Simulation summary

Crystal & Symmetry & Theory & Result \\
\hline
Sr4Mg3 & Cmmm & r2SCAN & unit-cell parameter a 6.730 Å; b-axis length 11.66 Å; cell length c 7.131 Å \\
tetragonal ZrV2B2 & I4/mmm & HSE06 & theoretical bandgap energy 0.0 eV \\